DFT results

1. ThSi2-type YSi2 [I41/amd], Cd substituting for Y, 1 in 18: r²SCAN substitutional energy 3.9 eV
2. monoclinic KFeSe$_2$ [#15], substitutional Mn impurity at the Fe site, 1 in 8: PET-OMat-S (machine-learned potential) substitutional energy -0.5 eV
3. Pd3CuSe6 [R3], Ni substituting for Pd (site 1 of 3), 1 in 12: HSE06 substitutional energy 0.1 eV
4. trigonal Ti$_2$TaAlC$_2$ [#164], substitutional N impurity at the C site (next to 3 Ta and 3 Ti), 1 in 16: HSE06 (remark: doubtful) substitutional energy -1.1 eV
5. triclinic In$_5$Al$_2$P$_7$ [#1], substitutional Si impurity at the In site (site 2 of 5), 1 in 10: LDA (remark: doubtful: it includes the strain energy of another functional's geometry) substitutional energy 0.9 eV
6. trigonal Rb$_2$LiAlF$_6$ [#164], substitutional In impurity at the Al site, 1 in 6: PBEsol substitutional energy 4.9 eV
7. cubic MgInCl$_3$ [#221], substitutional Se impurity at the Cl site, 1 in 24: HSE06 (remark: doubtful: it includes the strain energy of another functional's geometry) substitutional energy 3.0 eV
8. tetragonal BaMgAg$_2$In [#119], substitutional Sr impurity at the Ba site, 1 in 5: PBEsol substitutional energy 0.0 eV
9. rhombohedral BaTl$_2$S$_2$ [#166], substitutional Cd impurity at the Tl site, 1 in 14: MACE-MPA-0 (machine-learned potential) (remark: doubtful: it includes the strain energy of another functional's geometry) substitutional energy 0.6 eV
10. Mg2Ag5Cu [Pbam], Au substituting for Mg, 1 in 8: PBEsol substitutional energy 0.4 eV
11. CuBS2 [I-42d], Pt substituting for Cu, 1 in 8: PBEsol (remark: doubtful) substitutional energy 1.6 eV
12. hexagonal Ga$_2$S$_3$ [#169], substitutional Rh impurity at the Ga site (site 2 of 2), 1 in 12: MS0 (remark: doubtful: it includes the strain energy of another functional's geometry) substitutional energy 1.9 eV